| compound | symmetry | case | theory | result |
|---|---|---|---|---|
| Sr3SeTe2 | P-3m1 | point defect V_Se (q = 0), relative to the pure elements, supercell of 24 atoms | GGA-PBEsol | formation energy 4.58 eV |
| Mg2Ge | P31m | Li substituting for Mg (4-fold site), 1 in 18 | HSE06 hybrid DFT | substitution energy -0.19 eV |
| Eu2PBr(10-10) slab | R-3m | 7.3 Å thick film | GGA-PBEsol | calculated band gap 0.00 eV |
| NiPt2Cs2Se4(1 1 0) slab | Fmmm | 5.7 Å thick film | HSE06 hybrid DFT | ionization potential 3.98 eV |
| ordered In0.8Ga0.2As0.8Sb0.2(1 0 0) slab | I-4m2 | 4.3 Å thick film | MACE-MPA-0 (machine-learned potential) | surface energy 0.39 J/m² |
| Zn5PdPt4(1 0 1) slab | P4/mmm | 11.2 Å thick film | r2SCAN+SOC | work function 4.36 eV |
| PtNa2S2 | Cmc21 | point defect Cl_S (7-fold site), site fraction 1/12 | r2SCAN meta-GGA | net spin moment of the cell 1 μB; largest spin moment on one atom 0.241 μB |
| MgSnSb2 | I-42d | (110) surface, 9.2 Å film | SCAN | calculated smallest direct gap 0.769 eV |